{"compound": "monoclinic AgSnVO5", "space_group": "C2/c", "system": "(11-2)-oriented surface, O-terminated, with O and AgVO beneath", "method": "DFT (r2SCAN)", "offset of occupied surface levels above the VB edge [eV]": 0.41, "mean tensile surface stress (τ_11 + τ_22)/2 [N/m]": 0.7}
{"compound": "triclinic LaBN2", "space_group": "P-1", "system": "(010)-oriented surface, N-terminated, with B beneath", "method": "DFT (r2SCAN)", "offset of occupied surface levels above the VB edge [eV]": 0.87, "unoccupied surface-state position below the conduction band edge [eV]": 0.18, "mean tensile surface stress (τ_11 + τ_22)/2 [N/m]": -0.8}
{"compound": "monoclinic Na2Pd(NO3)4", "space_group": "P21/c", "system": "(001)-oriented surface, terminated by half a plane of O, with O, N, O, half a plane of O and Na beneath", "method": "DFT (r2SCAN)", "offset of occupied surface levels above the VB edge [eV]": 0.27, "mean tensile surface stress (τ_11 + τ_22)/2 [N/m]": 0.0}
{"compound": "orthorhombic SrB2O4", "space_group": "Pbcn", "system": "(001)-oriented surface, O-terminated, with B beneath", "method": "DFT (r2SCAN)", "offset of occupied surface levels above the VB edge [eV]": 0.22, "unoccupied surface-state position below the conduction band edge [eV]": 0.20, "mean tensile surface stress (τ_11 + τ_22)/2 [N/m]": 0.4}
{"compound": "LiHF2", "space_group": "R-3m", "system": "(11-20) surface, ending in LiHF2 over LiHF2", "method": "DFT (r2SCAN)", "offset of occupied surface levels above the VB edge [eV]": 0.20, "mean tensile surface stress (τ_11 + τ_22)/2 [N/m]": 0.1}
{"compound": "Na2ZnB6O11", "space_group": "C2/c", "system": "(20-1) surface, ending in half a plane of B over O", "method": "DFT (r2SCAN)", "offset of occupied surface levels above the VB edge [eV]": 1.42, "mean tensile surface stress (τ_11 + τ_22)/2 [N/m]": 0.0}
{"compound": "orthorhombic SrZnO2", "space_group": "Pnma", "system": "(102)-oriented surface, O-terminated, with ZnO, Zn and O beneath", "method": "DFT (r2SCAN)", "offset of occupied surface levels above the VB edge [eV]": 0.92, "unoccupied surface-state position below the conduction band edge [eV]": 0.23, "mean tensile surface stress (τ_11 + τ_22)/2 [N/m]": -0.4}
{"compound": "La2O2Se", "space_group": "P-3m1", "system": "(01-11) surface, ending in O over La", "method": "DFT (r2SCAN)", "offset of occupied surface levels above the VB edge [eV]": 0.25, "mean tensile surface stress (τ_11 + τ_22)/2 [N/m]": 1.0}
{"compound": "triclinic BaCoP2O7", "space_group": "P-1", "system": "(001)-oriented surface, BaO-terminated, with PO2 beneath", "method": "r²SCAN+U", "offset of occupied surface levels above the VB edge [eV]": 0.55, "mean tensile surface stress (τ_11 + τ_22)/2 [N/m]": -0.3}
{"compound": "monoclinic Ag2MgF8", "space_group": "P21/c", "system": "(011)-oriented surface, F-terminated, with F (out of AgF), Ag (out of AgF), F and F beneath", "method": "DFT (r2SCAN)", "offset of occupied surface levels above the VB edge [eV]": 0.94, "mean tensile surface stress (τ_11 + τ_22)/2 [N/m]": 0.1}
{"compound": "Ga2AlVO6", "space_group": "C2/c", "system": "(001) surface, ending in O over 2 O", "method": "r²SCAN+U", "offset of occupied surface levels above the VB edge [eV]": 0.57, "mean tensile surface stress (τ_11 + τ_22)/2 [N/m]": 0.7}
{"compound": "CuGeO3", "space_group": "R-3", "system": "(11-20) surface, ending in O over O and Ge", "method": "DFT (r2SCAN)", "offset of occupied surface levels above the VB edge [eV]": 0.35, "mean tensile surface stress (τ_11 + τ_22)/2 [N/m]": 0.8}